DFT results

According to r2SCAN+rVV10, MoTe (Cmcm) has an energy of formation of 0.01 eV per atom.